With HSE06 ΔSCF on r2SCAN+rVV10 geometries, we obtain for a surface Hf atom (bonded to 6 O, and to Cl of the adsorbate; 3.9 Å below the adsorbate-free surface's top heavy atom) beside intact adsorbed TiCl4 on a-HfO2 with F coverage of 6.7 nm⁻² (adsorbed at a surface density of 0.84 × 10¹⁴ per cm²) (remark: its lab check passed, but had no case like this; one small patch, and a learned potential made the glass; the surface is metastable, as it has a lower form; its calibration, in a metal, may not carry over; a bond of the surface opens; less sure for a transition metal in a compound) a Hf 4f7/2 binding energy (referenced to the vacuum level of the adsorbate-free surface, calibrated to one measured line) of 22.44 eV.
Calculations on a Hf atom (in Cl2Hf; bonded to 2 Cl, and to 3 Ta of the surface) of reacted HfCl4 (split into Cl2Hf (on Ta) and 2 × Cl (on Ta)) on bare θ-TaN(0001), ending in Ta (coverage 1.12 per nm²) with RPBE ΔSCF on r2SCAN+rVV10 geometries (remark: its lab check passed, but had no case like this; the surface is metastable, as it has a lower form; its calibration, in a metal, may not carry over; other products may be lower; less sure for a transition metal in a compound) yield a Hf 4f7/2 core-level binding energy (CLBE, Fermi-level reference, aligned to one measured peak) of 14.76 eV.